First-principles data

Calculations on W₅Sc [No. 65] with hybrid DFT (HSE06) yield a lowest optical phonon at the zone centre (negative if imaginary) of 142.3 cm⁻¹.

With DFT-PBEsol, we obtain for RbAg2RhF6 [R-3] (+0.8% biaxial strain in the (11-20) plane) a volume of 16.5 Å³ per atom.

With HISS, we obtain for KMg2Cd2Bi3 [R-3m] a calculated band gap of 0.27 eV.

Calculations on ZnAu₂Sr₂Si₅ [No. 38] (uniaxial strain ε = +0.5% along [100]) with DFT-PBEsol (remark: without LO-TO splitting) yield a highest zone-center phonon of 350 cm⁻¹.

Calculations on Ag₅Ba [No. 216] with DFT (r2SCAN) yield a formation energy of -0.10 eV per atom.

Calculations on KCsGe₂F₆ [No. 6] with DFT-PBEsol yield a bulk modulus of 14 GPa.

With DFT-PBEsol, we obtain for K₂RbTeH [No. 123] (remark: without LO-TO splitting) a highest zone-center phonon of 738 cm⁻¹.

Calculations on ScAl₂CrN [No. 123] (lattice parameters set to CrFe₂ScN values) with DFT (LDA) yield a density of states within about 0.4 eV of the Fermi level of 0.643 states/eV per atom and a largest spin moment on one atom of 0.001 μB.

Calculations on GaBP₂ [No. 156] with SCAN yield a calculated band gap of 0.45 eV.

With DFT (r2SCAN), we obtain for RuBaP [No. 129] (remark: without LO-TO splitting) a highest zone-center phonon of 370 cm⁻¹.

Calculations on Sr2SiGeO6 [P21] (on the lattice of Ba2SiGeO6) with GW (G0W0 from r2SCAN) yield a calculated band gap of 6.25 eV.

Calculations on Na₃KCsH₅ [No. 8] with PET-MAD-S 1.6 (machine-learned potential) (remark: doubtful: the cell and its end members may not have kept one structure) yield an energy of mixing from CsK4H5 and CsNa4H5 in the C2/m structure of 18.08 meV/atom.